First-principles data

MgAg2SnS4 in P-42m, No. 111, -2% biaxial strain in the (001) plane by PET-OMat-S (machine-learned potential) (remark: without LO-TO splitting) -> highest phonon wavenumber at q = 0 (without LO–TO splitting) 342 cm⁻¹
RhNiCuAl3 in P4mm by DFT-PBEsol (remark: without LO-TO splitting) -> highest phonon wavenumber at q = 0 (without LO–TO splitting) 379 cm⁻¹
Co3CdN in Pm-3m by PET-OMat-S (machine-learned potential) (remark: without LO-TO splitting) -> highest phonon wavenumber at q = 0 (without LO–TO splitting) 507 cm⁻¹
Ba2LaRuO6 in R-3, No. 148 by DFT (r2SCAN) (remark: not the ground state; without LO-TO splitting) -> highest phonon wavenumber at q = 0 (without LO–TO splitting) 740 cm⁻¹
Pd2FeAu in P4/mmm, No. 123 by DFT-PBEsol (remark: without LO-TO splitting) -> highest phonon wavenumber at q = 0 (without LO–TO splitting) 257 cm⁻¹
Pb6S5Se in C2/m, No. 12 by DFT (r2SCAN) (remark: without LO-TO splitting) -> highest phonon wavenumber at q = 0 (without LO–TO splitting) 222 cm⁻¹
NbRh3Al2 in P4/mmm, No. 123, on the lattice of NbRh3Ga2 by DFT-PBEsol (remark: without LO-TO splitting) -> highest phonon wavenumber at q = 0 (without LO–TO splitting) 366 cm⁻¹
TaTi3C4 in Pm-3m, No. 221 by DFT-PBEsol (remark: without LO-TO splitting) -> highest phonon wavenumber at q = 0 (without LO–TO splitting) 657 cm⁻¹
VWCuPt in Pmmm, No. 47 by BEEF-vdW (remark: without LO-TO splitting) -> highest phonon wavenumber at q = 0 (without LO–TO splitting) 229 cm⁻¹
LaCuGe2 in R-3m by DFT-PBEsol (remark: without LO-TO splitting) -> highest phonon wavenumber at q = 0 (without LO–TO splitting) 204 cm⁻¹
Ga3BP3Sb in Amm2, No. 38, on the lattice of Al3BP3Sb by DFT (r2SCAN) (remark: without LO-TO splitting) -> highest phonon wavenumber at q = 0 (without LO–TO splitting) 591 cm⁻¹
Sr2CuZn in R3m, No. 160, on the lattice of Ba2CuZn by r2SCAN+D3(BJ) (remark: without LO-TO splitting) -> highest phonon wavenumber at q = 0 (without LO–TO splitting) 141 cm⁻¹